Simulation summary

- RuRh₃Al₄ [P4/mmm]: DFT-PBEsol bulk modulus B 214 GPa